compound  space group  method  lattice constant a [Å]  length of lattice vector c [Å]
Lu2Hf2Ni3As8  P-4m2, #115  DFT-PBE  3.881  17.67